Computed values

* loss of one O atom from adsorbed MoO2Br2 to the Mo(110) surface, leaving MoOBr2* and O*, at a hydrogen precoverage of 10.7 atoms per nm², A = 1.12 nm²: harmonic transition-state theory on optB88-vdW//rev-vdW-DF2 (remark: the same calculation in rev-vdW-DF2 missed its lab check on clean surfaces' barriers; the layer rearranges into a higher form than its reference, and a lower one may exist; may be too fast, as any rise to the separated fragments isn't counted) log10 of the probability of reaction per impinging gas molecule at 300 °C, provided the layer does not block it 0.0